Formula & Space group & Case & Functional & Average DOS within approximately ±0.4 eV of the Fermi level [states/eV per atom] \\
\hline
Hf$_{4}$Ti$_{2}$Al$_{3}$C$_{3}$ & C2/c, no. 15 & neutral Al on the Ti site (AlTi), simulation box of 24 atoms & DFT-LDA & 0.412 \\
TaNiGa & P31m, no. 157 & Sn on the Ga site (SnGa), 1/9 substitution & r²SCAN+SOC & 0.560 \\
Sc$_{8}$As$_{3}$Se$_{4}$ & C2/m, no. 12 & S on the Se site (SSe) (site 1 of 3), 25% S substitution & DFT-LDA & 0.491 \\
In8N7As & Pm & neutral In vacancy (site 8 of 8), 32-atom cell & r²SCAN & 0.093 \\